At the scalar-relativistic r2SCAN level, an isolated system of one neutral niobium atom and one neutral osmium atom (lowest state identified, atoms colliding head-on, vs. initial relative kinetic energy) (remark: not checked against measurements) shows a classical turning point at 300 eV of 0.943 angstrom, a classical turning point at 1000 eV of 0.714 angstrom and a classical turning point at 3000 eV of 0.525 angstrom. According to r2SCAN+rVV10, wurtzite GaN containing 33.3 at.% ytterbium relative to total cations (no applied stress, one SQS realization with cell contents Ga32Yb16N48, uniformly poled (one domain)) (remark: this method missed its lab check) has a 33 component of the piezoelectric strain tensor d of 15.6 pm/V, a 31 component of the piezoelectric strain tensor d of -6.5 pm/V, a 15 component of the piezoelectric strain tensor d of -4.6 pm/V and a d33,f piezo coefficient of a clamped thin film (c-axis direction) of 8.44 pm/V. According to TASK on r2SCAN+rVV10 geometries, a w-Al0.67Sc0.33N(0001) capacitor (Al(111) electrodes, shorted, V = 0) (film: 12 cation layers, single domain, alloy ordering: zigzag minority-cation chains, electrodes: FCC Al strained to film, interfaces: abrupt) (remark: not checked against measurements; an electrode reconstructed) has an out-of-plane electric field E_film (negative if opposed to the polarization P) of 0.9 MV/cm. According to scalar-relativistic r2SCAN, an isolated system of one neutral nitrogen atom and one neutral barium atom (lowest state identified, spin-unrestricted SCF) has an expectation value of the S² operator with the atoms 1.1 Å apart of 0.75, an expectation value of the S² operator with the atoms 1.2 Å apart of 0.75, an expectation value of the S² operator with the atoms 1.3 Å apart of 0.75, an expectation value of the S² operator with the atoms 1.4 Å apart of 0.75, an expectation value of the S² operator with the atoms 1.5 Å apart of 0.75 and an expectation value of the S² operator with the atoms 1.6 Å apart of 0.75. According to RPBE + Boltzmann transport with electron-phonon scattering, NiSi (nickel monosilicide) (Pmmn) (lattice parameters a < b < c) (remark: the same calculation in r2SCAN missed its lab check) has a ρ_a(295 K), phonon-limited of 12.8 μΩ-cm, an electrical resistivity due to phonon scattering at 295 K, current along b of 12.3 μΩ-cm, a phonon-limited electrical resistivity along c at 295 K of 7.67 μΩ-cm, a phonon-limited electrical resistivity at 295 K from the direction-averaged conductivity of 10.3 μΩ-cm and an EMFP at 295 K (ρλ product / phonon-limited resistivity) of 12.4 nm. At the r2SCAN+rVV10 level, a Pca2_1 Hf0.5Zr0.5O2 (111) slab in vacuum (8 cation layers) (P along c, Hf and Zr ordered on alternate planes, F substituted for 4 O per 45 Å² on each face, 2 F per O removed) (remark: not checked against measurements) shows an effective coordination number CN_eff for cation plane 1, starting from the surface with positive polarization charge of 6.5, an effective coordination number CN_eff for cation plane 2, starting from the surface with positive polarization charge of 6.6, an effective coordination number CN_eff for cation plane 3, starting from the surface with positive polarization charge of 6.6, an effective coordination number CN_eff for cation plane 4, starting from the surface with positive polarization charge of 6.6, an effective coordination number CN_eff for cation plane 5, starting from the surface with positive polarization charge of 6.6 and an effective coordination number CN_eff for cation plane 6, starting from the surface with positive polarization charge of 6.5. According to rev-vdW-DF2//r2SCAN+rVV10, the removal of one surface atom as ZnF2(g) on fluorinated wurtzite ZnO(0001) surface with 5.6 bridging F atoms per nm², following uptake of 5.5 HF molecules per nm² (surface unit cell of 1.08 nm²) (remark: not checked against measurements; a rebuilt layer, which a real surface needn't reach; an upper bound; the polar slab has an unscreened field) has a minimum removal energy over the sites sampled, any ligands coming from the surface of 3.93 eV. According to transition-state theory on optB88-vdW//r2SCAN+rVV10, the reaction Hf(NEtMe)4 → C12H31HfN4* + H* (by C-H scission; Hf(NEtMe)4 = tetrakis(ethylmethylamido)hafnium) at a full inhibitor layer of trimethoxy(propyl)silane (bound by Si(nPr)(OMe)3 → SiC6H15O3* + ½ H2; 1.9 per nm²) on pristine Ru(0001) (1.57 nm² surface unit cell, gas-phase pressure of 10 Pa) (remark: not checked against measurements; an unconfirmed saddle; assumes that the H is carried off; the inhibitors move aside, over an unknown barrier; with estimated vibrations) has a log10(r_net / s⁻¹) per site at 150 °C, competing reactions neglected of -7.9, a log10(r_net / s⁻¹) per site at 250 °C, competing reactions neglected of -7.7 and a log10(r_net / s⁻¹) per site at 350 °C, competing reactions neglected of -7.6.